First-principles data

## Y3ZrO (space group Pm-3m)
MS-PBEl results
formation energy: -1.05 eV atom⁻¹

## Fe5Co2Ni (space group Cmm2), -2% [100] uniaxial strain
SOGGA results
DOS near E_F (about ±0.2 eV): 1.125 states/eV per atom
spin polarization near E_F: -33.31 %
maximum site-projected spin moment: 2.413 μ_B

## GaBN2 (space group P3m1)
GGA-PBEsol results
low-frequency dielectric constant: 10.5

## C2Cl2FNS (space group P212121), +2.4% biaxial strain in the (001) plane
HSEsol results
computed band gap: 5.15 eV

## Ag7Cu (space group Fm-3m)
LDA results
average volume per atom: 15.6 Å3/atom

## MgNb3Ir2NiIn2 (space group Amm2)
SevenNet-0 (machine-learned potential) results
K_0: 174 GPa

## CdSn2O3 (space group P4mm)
rev-vdW-DF2 results
a-axis length: 3.939 Å
lattice parameter c: 13.80 Å
volumetric mass density: 6.168 g cm⁻³
nearest-neighbor distance averaged over all atoms: 2.229 Å

## double perovskite Pb2FeMoO6
r²SCAN results
average volume per atom: 12.6 Å3/atom